We ran LC-ωPBE-D3(BJ)/SMD//B3LYP-D4 on Si–O bond scission in SiF3-OSiH3, a molecular model of SiO2, via acidic hydrolysis with H3O⁺ in water (1 further explicit water, etchant at 1 mol/L, associative path) (remark: this method missed its lab check; a structure keeps a stray imaginary mode; with so few waters the separated reactants lie too high, so the etchant seems too reactive) and found that its Gibbs energy of the second intermediate relative to the separated reactants (adduct, 25 °C) is 80.0 kJ/mol.
When aqueous Si–N cleavage of the Si(NH2)(OH)2-NH2 cluster model of SiN_x with water as the reactant and H3PO4 as the promoter (3 additional explicit water molecules, 1 M etchant, associative mechanism) is calculated with ωB97M-V/C-PCM//B3LYP-D4 (remark: this method missed its lab check), the Gibbs energy of the second intermediate relative to the separated reactants (adduct, 25 °C) is -6.5 kJ/mol and the Gibbs energy of the second transition state relative to the separated reactants (2 H transfers, 25 °C) is -8.1 kJ/mol.